Calculated properties

Crystal  Space group  Case  Method  Remark  Result
PdTiHf  No. 62  -  r2SCAN+rVV10  -  near-Fermi-level density of states (DOS, window half-width ≈ 0.4 eV) 1.042 states/eV per atom
Ti2RhCo5  I4/mmm  Mn substituting for Co (next to 8 Co and 4 Ti), 1 in 20  r²SCAN  -  near-Fermi-level density of states (DOS, window half-width ≈ 0.4 eV) 0.712 states/eV per atom; largest local magnetic moment (spin contribution) 3.182 Bohr magnetons
Al8Au4CaSi  No. 99  silver on the gold site (Ag_Au) (site 4 of 4), 1 in 8  HSE  doubtful  near-Fermi-level density of states (DOS, window half-width ≈ 0.4 eV) 0.227 states/eV per atom
C15 Cr2Nb  No. 227  indium on the niobium site (In_Nb), 1 in 8  DFT-LDA  -  near-Fermi-level density of states (DOS, window half-width ≈ 0.4 eV) 0.984 states/eV per atom
Cu3MnO4  No. 69  -  rMS-RPBEl  -  near-Fermi-level density of states (DOS, window half-width ≈ 0.4 eV) 0.479 states/eV per atom; spin polarization near the Fermi level -14.44 %; largest local magnetic moment (spin contribution) 3.546 Bohr magnetons
fct PtCo  -  silicon on the cobalt site (Si_Co), 1 in 16  HISS  -  near-Fermi-level density of states (DOS, window half-width ≈ 0.4 eV) 0.292 states/eV per atom; spin polarization near the Fermi level -30.37 %; largest local magnetic moment (spin contribution) 2.481 Bohr magnetons
Ti5B2Se  I4/mcm  neutral Se-on-Ti antisite (3-fold site), 32-atom cell  GGA-PBEsol  -  near-Fermi-level density of states (DOS, window half-width ≈ 0.4 eV) 0.849 states/eV per atom
Ni4YCaSi4  No. 65  gold on the nickel site (Au_Ni), 1 in 12  r²SCAN  -  near-Fermi-level density of states (DOS, window half-width ≈ 0.4 eV) 0.585 states/eV per atom